Within r2SCAN, an O vacancy with one H 4.7 Å away (charge 0; as H on metal; the missing O was bonded to 1 In and 2 Zn; the metals nearest to the vacant site are In at 1.6 Å, Zn at 2.2 Å, Zn at 2.4 Å, Zn at 3.1 Å and Ga at 3.4 Å) in amorphous mixed oxide of indium, gallium and zinc in the atomic proportions 1:1:2 (remark: not checked against measurements; a learned potential made the glass; it may ionize in a larger cell; this form is never the stable one in HSE06) is found to have a root-mean-square width of the entire electron spin resonance spectrum arising from indium, gallium and hydrogen hyperfine interactions of 339.0 mT, a standard deviation σ of the entire In, Ga and H hyperfine pattern in ESR after removing the nucleus with the largest contribution of 32.7 mT and a spin PR (fraction of the ~160-atom supercell) of 0.049. Within HSE06 on r2SCAN geometries, an O vacancy holding one H (charge 0; as H on metal; the missing O was bonded to 2 In and 2 Zn; nearest metals Zn at 2.0 Å, In at 2.1 Å, In at 2.1 Å, Zn at 3.2 Å and Zn at 3.5 Å) in amorphous mixed oxide of indium, gallium and zinc in the atomic proportions 5:1:3 (remark: not checked against measurements; a learned potential made the glass; it may ionize in a larger cell; this form is never the stable one in HSE06) is found to have a root-mean-square width of the entire electron spin resonance spectrum arising from indium, gallium and hydrogen hyperfine interactions of 373.3 mT, a standard deviation σ of the entire In, Ga and H hyperfine pattern in ESR after removing the nucleus with the largest contribution of 124.0 mT and a spin PR (fraction of the ~170-atom supercell) of 0.045. Within HSE06 on r2SCAN geometries, an O vacancy holding one H (charge 0; with one electron trapped on metals) in a-InGaO (In:Ga = 2:1) (remark: not checked against measurements; a learned potential made the glass; such forms are almost never the stable ones; most sites may ionize in a larger cell; some sites aren't minima in HSE06; some sites have a separate and much higher structure than the next lower charge's) is found to have a SD of the complete ESR hyperfine pattern from In, Ga and H (6-site average) of 394.5 mT, a σ of the entire EPR pattern (In, Ga and H hfs), min of 6 sites of 95.1 mT, a SD of the complete ESR hyperfine pattern from In, Ga and H (maximum of 6 sites) of 569.2 mT and a standard deviation (1σ) across 6 sites of the overall rms ESR linewidth from In, Ga and H hyperfine coupling of 172.3 mT. An O vacancy holding one H (charge 0; with one electron trapped on metals) in a-GaZnO (Ga:Zn = 2:1) was studied in LAK on r2SCAN geometries (remark: not checked against measurements; a learned potential made the glass; such forms are almost never the stable ones; some sites may ionize in a larger cell; some sites aren't minima in HSE06), where its SD of the complete ESR hyperfine pattern from In, Ga and H (26-site average) equals 106.6 mT, its σ of the entire EPR pattern (In, Ga and H hfs), min of 26 sites equals 42.3 mT, its SD of the complete ESR hyperfine pattern from In, Ga and H (maximum of 26 sites) equals 171.8 mT and its standard deviation (1σ) across 26 sites of the overall rms ESR linewidth from In, Ga and H hyperfine coupling equals 36.4 mT. An O vacancy (charge +1) in amorphous In-Ga-Zn oxide (In:Ga:Zn = 1:1:4) was studied in r2SCAN (remark: not checked against measurements; a learned potential made the glass; such forms are almost never the stable ones; some sites may ionize in a larger cell), where its SD of the complete ESR hyperfine pattern from In, Ga and H (22-site average) equals 71.5 mT, its σ of the entire EPR pattern (In, Ga and H hfs), min of 22 sites equals 3.4 mT, its SD of the complete ESR hyperfine pattern from In, Ga and H (maximum of 22 sites) equals 402.8 mT and its standard deviation (1σ) across 22 sites of the overall rms ESR linewidth from In, Ga and H hyperfine coupling equals 91.0 mT. Within LAK on r2SCAN geometries, an O vacancy holding one H (charge 0; as H on metal; the missing O was bonded to 1 In and 3 Zn; nearest metals Zn at 1.8 Å, Zn at 2.3 Å, Zn at 2.3 Å, In at 3.1 Å and Zn at 3.6 Å) in amorphous In-Ga-Zn oxide (In:Ga:Zn = 2:1:2) (remark: not checked against measurements; a learned potential made the glass; this form is never the stable one in HSE06) is found to have a root-mean-square width of the entire electron spin resonance spectrum arising from indium, gallium and hydrogen hyperfine interactions of 574.5 mT, a standard deviation σ of the entire In, Ga and H hyperfine pattern in ESR after removing the nucleus with the largest contribution of 7.1 mT and a spin PR (fraction of the ~160-atom supercell) of 0.034.